| formula | symmetry | theory | remark | magnetization M [μ_B/atom] |
|---|---|---|---|---|
| RbGa3 | I-4m2, no. 119 | r2SCAN+rVV10 | - | 0.00 |
| LaGe | Pnma | DFT-r2SCAN | the magnetic order is undecided | 0.00 |
| Fe4Ti2O9 | Cc | DFT-r2SCAN | - | 0.00 |
| scandium monosulfide | P63/mmc, no. 194 | DFT-r2SCAN | - | 0.00 |